Crystal & Space group & Case & Method & Calculated minimum direct band gap [eV] \\
\hline
Pb3AsPO8 & R3m & at 2 GPa & PBE0@PBE & 5.314 \\